Compound  Space group  Case  Functional  Remark  Result
monoclinic hafnium dioxide  -  O-site S (SO), O site in a shell of 3 Hf, mean radius 2.08 Å, charge states +5 and +4 with net moments of 1 μB and 0 μB respectively  r²SCAN  it has rearranged away from the named sites; one charge is never the lowest (negative U); the same atoms are lower as another defect; an unsure charge correction; one charge would lose its carrier to a band; the host also self-traps holes; such barriers missed their lab check, and real ones can be far lower  classical barrier for hole capture at charge state +4 (configuration-coordinate diagram) 0.48 eV
4H-carborundum  -  C-site S (SC), hexagonal C site, spin moment 1 μB in charge state +1 and 0 μB in charge state 0  DD-r2SCAN  from an extrapolated curve; such barriers missed their lab check, and real ones can be far lower  classical e⁻ capture barrier (CCD curve crossing, q_initial = +1) 0.02 eV
InGaZnO4  P2/m  N on O's site, with its cations ordered, on the O site with 2 Ga + 2 Zn neighbours at a mean 2.03 Å, net spin 2 μB at charge +1 and 1 μB at charge 0, in a metastable form at charge +1  DD-r2SCAN  one charge is never the lowest (negative U); such barriers missed their lab check, and real ones can be far lower  classical e⁻ capture barrier (CCD curve crossing, q_initial = +1) 0.86 eV; nonradiative electron capture barrier in the Marcus approximation, charge state +1 before capture 1.42 eV; hole capture barrier from Marcus theory (initial charge state 0) 0.00 eV
Si (elemental silicon)  -  Rh substitutional (RhSi), total magnetic moment 0 μB for q = +1 and 1 μB for q = 0  DD-r2SCAN  from an extrapolated curve; such barriers missed their lab check, and real ones can be far lower  classical e⁻ capture barrier (CCD curve crossing, q_initial = +1) 0.32 eV
beta-gallia  -  Ga-site Cr (CrGa), 6-fold O-coordinated Ga site, mean distance 2.00 Å, total magnetic moment 1 μB for q = +2 and 2 μB for q = +1, metastable configuration for q = +2  HSE  may be a broken-symmetry spin state; the carrier changes its orbital on the way; from an extrapolated curve; such barriers missed their lab check, and real ones can be far lower  classical e⁻ capture barrier (CCD curve crossing, q_initial = +2) 1.11 eV
GaN (gallium(III) nitride)  -  N monovacancy (VN), total magnetic moment 0 μB for q = +1 and 1 μB for q = 0  HISS  from an extrapolated curve; such barriers missed their lab check, and real ones can be far lower  classical e⁻ capture barrier (CCD curve crossing, q_initial = +1) 0.05 eV; nonradiative electron capture barrier in the Marcus approximation, charge state +1 before capture 0.05 eV; hole capture barrier from Marcus theory (initial charge state 0) 2.28 eV
beta-Si3N4  P63/m  Pd on Si's site, net spin 3 μB at charge -1 and 2 μB at charge -2  HSE  the spin is unsure; from an extrapolated curve; such barriers missed their lab check, and real ones can be far lower  classical e⁻ capture barrier (CCD curve crossing, q_initial = -1) 2.35 eV; classical barrier for hole capture at charge state -2 (configuration-coordinate diagram) 1.65 eV
alpha-quartz silicon dioxide  -  Pt in an interstitial position (Pt_i), total magnetic moment 0 μB for q = +2 and 1 μB for q = +1  DD-r2SCAN  a lower electronic state was found; such barriers missed their lab check, and real ones can be far lower  classical barrier for hole capture at charge state +1 (configuration-coordinate diagram) 0.95 eV; hole capture barrier from Marcus theory (initial charge state +1) 0.37 eV